Calculated properties

Compound & Space group & Theory & Result \\
\hline
LaSbTe & P4/nmm, no. 129 & HSE06 & theoretical band gap 0.00 eV \\
Li3MnCuAs2 & Pnma & HSE06 & theoretical least direct gap 1.02 eV \\
AgAlCl$_5$ & I$\bar{4}$, no. 82 & r2SCAN+rVV10 & width of the clear window above the lowest plasmon 3.43 eV; width of the hyperbolic range of photon energy 1.03 eV; chroma C* 38; lightness L* 50; redness a* 13; yellowness b* 36 \\
BaZrSe$_2$ & P4/mmm, no. 123 & r²SCAN & width of the clear window above the lowest plasmon 0.00 eV; width of the hyperbolic range of photon energy 0.31 eV; chroma C* 22; lightness L* 50; redness a* 22; yellowness b* 2 \\